Computed values

1. amorphous HfO2 surface at a coverage of 6.7 OH per nm², surface O atom (bonded to H and Hf, and to Hf of the adsorbate; 0.1 Å above the adsorbate-free surface's top heavy atom) beside reacted HfCp(NMe2)3 (split into C9H17HfN2 (on O) and C2H7N (with H from the slab, with no bond to the surface)), θ = 0.84 nm⁻²: r2SCAN on r2SCAN+rVV10 geometries (remark: one small patch, and a learned potential made the glass; other products may be lower) ground-state Bader charge of O -1.30 e, Bader charge of O with the core hole (hole charge included) -0.80 e
2. monoclinic ZrO2 in P21/c, vacancy of Zr next to interstitial H, charge -3: r2SCAN meta-GGA Bader partial charge q on one oxygen atom lying 3.8 Å from the defect center -1.36 e, Bader partial charge q on one zirconium atom lying 4.0 Å from the defect center 2.65 e
3. α-cristobalite SiO2(101) with 4.9 Q³ silanols/nm², surface O atom (bonded to H and Si, and to Hf of the adsorbate; level with the adsorbate-free surface's top heavy atom) beside the adsorbed product of the step O-Hf(NEtMe)3* + H2 → O-HfH(NEtMe)2* + HNEtMe (earlier: Hf(NEtMe)4 binds at O-H and loses NEtMe as HNEtMe), θ = 0.61 nm⁻²: r2SCAN on r2SCAN+rVV10 geometries (remark: the product may have lower forms) ground-state Bader charge of O -1.47 e, Bader charge of O with the core hole (hole charge included) -1.05 e
4. sapphire (Al2O3), O_i-O_i, defect charge of -2: r2SCAN meta-GGA q_Bader(O) averaged over 2 atoms 1.3 Å from the defect center -1.65 e, Bader partial charge q on one oxygen atom lying 1.5 Å from the defect center -0.92 e, Bader partial charge q on one aluminum atom lying 1.5 Å from the defect center 2.51 e, q_Bader(Al) averaged over 2 atoms 1.9 Å from the defect center 2.50 e, Bader partial charge q on one aluminum atom lying 2.0 Å from the defect center 2.50 e, Bader partial charge q on one oxygen atom lying 2.6 Å from the defect center -1.66 e
5. amorphous InGaZnO4 surface at a coverage of 6.9 OH per nm², surface O atom (bonded to Cl of the adsorbate; accepting an H bond from O; 1.5 Å above the adsorbate-free surface's top heavy atom) beside reacted ClF3 (split into ClF2O (with O from the slab, on In) and F (on In)), θ = 0.86 nm⁻²: r2SCAN on r2SCAN+rVV10 geometries (remark: one small patch, and a learned potential made the glass; the surface is metastable, as it has a lower form; other products may be lower) ground-state Bader charge of O -0.83 e
6. bixbyite In2O3 in Ia-3, Li_In center, charge 0, on the In site with 6 O at 2.13 to 2.23 Å, atom: O with 1 O at 1.51 Å, 1 Li at 2.10 Å and 2 In at 2.32 to 2.36 Å, 2.1 Å from the defect: r2SCAN meta-GGA ground-state Bader charge of O -0.74 e, shift in the QTAIM atomic charge of O from its value in the defect-free crystal 0.55 e
7. ZrHfO4 in Pc, Al_Hf center, -1 charge state, polar o-phase, Hf and Zr ordered on alternate (001) planes: r2SCAN meta-GGA q_Bader(O) averaged over 2 atoms 1.9 Å from the defect center -1.42 e, q_Bader(O) averaged over 3 atoms 2.0 Å from the defect center -1.41 e, Bader partial charge q on one oxygen atom lying 2.1 Å from the defect center -1.38 e, Bader partial charge q on one oxygen atom lying 2.8 Å from the defect center -1.28 e, Bader partial charge q on one zirconium atom lying 3.2 Å from the defect center 2.66 e, Bader partial charge q on one oxygen atom lying 3.3 Å from the defect center -1.31 e
8. Mo(110)-(2×1) with 0.5 ML of O in threefold hollow sites, surface O atom (bonded to 3 Mo, and to Al of the adsorbate; 0.1 Å above the adsorbate-free surface's top heavy atom) beside intact adsorbed AlEt3, θ = 0.89 nm⁻²: r2SCAN on r2SCAN+rVV10 geometries (remark: at best metastable, as a reacted form is lower) ground-state Bader charge of O -1.32 e, Bader charge of O with the core hole (hole charge included) -0.87 e